PBEsol on HSE06 geometries gives a substitutional Au atom paired with H at an interstitial site in diamond cubic Si (charge +1, spin 1/2, about C1 symmetry, nucleus: Si with 3 Si at 2.33 to 2.36 Å and 1 Au at 2.49 Å, with the most spin) (remark: the isotropic part lacks core polarization) an isotropic part of the ²⁹Si hyperfine tensor of -69.2 MHz and a ²⁹Si anisotropic HFCC A_aniso (A∥ = A_iso + 2A_aniso) of -23.1 MHz. PBEsol on HSE06 geometries predicts that a B-for-C substitution paired with a missing C atom in 4H-CSi (4H polytype, charge 0, spin 1/2, on the quasi-cubic site of C and the quasi-cubic site of C, about C1 symmetry, nucleus: Si with 2 C at 1.87 Å and 1 B at 1.92 Å, 3.23 Å from the atom with the most spin) (remark: the isotropic part lacks core polarization) has an isotropic part of the ²⁹Si hyperfine tensor of -88.5 MHz and a ²⁹Si anisotropic HFCC A_aniso (A∥ = A_iso + 2A_aniso) of -9.16 MHz. PBEsol on HSE06 geometries predicts that F on O's site next to Sn on Si's site in alpha-quartz SiO2 [P3221] (charge 0, spin 1/2, about C1 symmetry, nucleus: Si with 4 O at 1.59 to 1.62 Å, 3.31 Å from the atom with the most spin) (remark: the isotropic part lacks core polarization) has an isotropic part of the ²⁹Si hyperfine tensor of -8.42 MHz and a ²⁹Si anisotropic HFCC A_aniso (A∥ = A_iso + 2A_aniso) of -1.44 MHz. HSE06 predicts that a Fe-for-Si substitution in sinoite (N2OSi2) (charge -1, spin 5/2, about C1 symmetry, nucleus: Si with 1 O at 1.63 Å and 3 N at 1.67 to 1.74 Å, 2.99 Å from the atom with the most spin) (remark: the isotropic part lacks core polarization) has an isotropic part of the ²⁹Si hyperfine tensor of -2.60 MHz and a ²⁹Si anisotropic HFCC A_aniso (A∥ = A_iso + 2A_aniso) of -0.53 MHz. HSE06 gives a Hf-for-Si substitution in beta-N4Si3 (charge -1, spin 1/2, about Cs symmetry, nucleus: Si with 4 N at 1.67 to 1.77 Å, 2.95 Å from the atom with the most spin) (remark: the isotropic part lacks core polarization) an isotropic part of the ²⁹Si hyperfine tensor of -17.4 MHz and a ²⁹Si anisotropic HFCC A_aniso (A∥ = A_iso + 2A_aniso) of -0.71 MHz. PBEsol on HSE06 geometries predicts that a Cu-for-Si substitution in zincblende GeSi (an ordered alloy, charge -2, spin 1/2, about Cs symmetry, nucleus: Si with 4 Ge at 2.41 Å, 2.41 Å from the atom with the most spin, mean of 2 alike) (remark: the isotropic part lacks core polarization) has an isotropic part of the ²⁹Si hyperfine tensor of -13.2 MHz and a ²⁹Si anisotropic HFCC A_aniso (A∥ = A_iso + 2A_aniso) of -2.89 MHz.